Simulation summary

When TiV3O8 [Cm] (-2.4% biaxial strain in the (001) plane) is calculated with rSCAN, the calculated band gap is 0.00 eV.
When wurtzite AlSb [P63mc] (-0.5% biaxial strain in the (11-20) plane) is calculated with HSE06@PBE, the calculated band gap is 1.54 eV. Experimentally, unstrained AlSb (zincblende, F-43m) has a band gap of 1.6 eV (0 K).